With r2SCAN-D4/SMD//B3LYP-D4, we obtain for the hydrolysis of the Si–O bond of Si(CH$_{3}$)$_{2}$F-OSiH$_{3}$ (a low-k organosilicate cluster model) in aqueous solution (associative pathway in pure water, 3 extra explicit H2O) (remark: this method missed its lab check) a Gibbs energy barrier at 25 °C (largest rise from the reactants or any minimum reached first) of 87.0 kJ/mol and a log10 of the Eyring rate per bond in s⁻¹ (25 °C, in pure water) of -2.4.